## TiHf4NbC6 in P3m1
r2SCAN results
electronic DOS in a window of about ±0.4 eV centered on the Fermi energy: 0.188 states/eV per atom

## CuGe in P63/mmc
PBEsol results
electronic DOS in a window of about ±0.4 eV centered on the Fermi energy: 0.325 states/eV per atom